At the LAK level, Mg$_4$RuCu$_3$ [P4/mmm] (remark: doubtful: it includes the strain energy of another functional's geometry) shows an E$_{form}$ of -0.06 eV/atom. According to LDA, CaLaGaPb [Amm2] (remark: doubtful: it includes the strain energy of another functional's geometry) has an E$_{form}$ of -0.57 eV/atom.